{"compound": "isolated slab with 6 metal-atom layers built from bulk P42/nmc ZrO2 in the (101) orientation", "system": "indexed on a 3.6 × 3.6 × 5.2 Å cell, bare, doped with 1 Hf for Zr per 45 Å² cell, dopants in the middle layers", "method": "r2SCAN+rVV10", "remark": "not checked against measurements", "mean effective coordination number of Hf": 6.8, "mean bond length of Hf [Å]": 2.148, "mean Bader charge of Hf [e]": 2.68, "mean change in the bond vectors far from the dopants [Å]": 0.02}